According to PET-OMAD-S (machine-learned potential), the (110) surface of ScZrZn2 [P4/mmm] (4.6 Å film) has a surface energy of 1.6 J/m2.